{"compound": "tetragonal Pd4Sb4TiZr2", "space_group": "I-42m, no. 121", "method": "PET-MAD-S 1.6 (machine-learned potential)", "ΔHf [eV/atom]": -0.73}
{"compound": "monoclinic AlGaIn4Se6", "space_group": "Cm, no. 8", "method": "rev-vdW-DF2", "ΔHf [eV/atom]": -0.53}